Calculated properties

- aqueous conversion of [Zr(H3SiO4)(OH)2(H2O)3]⁺ (distorted octahedral, singlet, ligand bound by 1 O, protonated at O ×3) to [Zr(H3SiO4)(OH)2(H2O)4]⁺ (pentagonal bipyramidal, singlet, ligand bound by 1 O, protonated at O ×3), balanced by liquid water; ligand, in any protonation state: silicate: PBE0-D3(BJ)/SMD//B3LYP-D4 with no outer waters (remark: not checked against measurements) standard Gibbs free energy change at 25 °C 39.1 kJ mol⁻¹
- aqueous conversion of [Ca(C2H3O2)(OH)(H2O)4] (distorted capped octahedral, singlet, ligand bound by 2 carboxyl O) to [Ca(C2H3O2)(OH)(H2O)3] (octahedral, singlet, ligand bound by 2 carboxyl O), balanced by liquid water; ligand, in any protonation state: acetate: LC-ωPBE-D3(BJ)/SMD//B3LYP-D4 with no outer waters (remark: not checked against measurements) standard Gibbs free energy change at 25 °C -7.2 kJ mol⁻¹
- the aqueous conversion of [Zn(C2H4NO2)3]⁻ (distorted octahedral, singlet, ligand bound by 3 amine N and 3 carboxyl O) to [Zn(C2H4NO2)3(H2O)]⁻ (octahedral, singlet, ligand bound by 3 amine N and 2 carboxyl O), balanced by liquid water; ligand, in any protonation state: glycinate: PBE0-D3(BJ)/SMD//B3LYP-D4 with no outer waters (remark: not checked against measurements) standard Gibbs free energy change at 25 °C 30.5 kJ mol⁻¹
- aqueous conversion of [Sc(C6H5O7)(OH)(H2O)3]⁻ (capped trigonal prismatic, singlet, ligand bound by 1 alcohol OH and 2 carboxyl O, protonated at coordinated alcohol O) to [Sc(C6H5O7)(OH)(H2O)3]⁻ (capped octahedral, singlet, ligand bound by 1 alcohol OH and 2 carboxyl O, protonated at coordinated alcohol O), ligand, in any protonation state: citrate: ωB97M-V/SMD//B3LYP-D4 with 12 explicit outer waters and a learned potential's vibrations (remark: not checked against measurements; unsure by about 10 kJ/mol) standard Gibbs free energy change at 25 °C 5.0 kJ mol⁻¹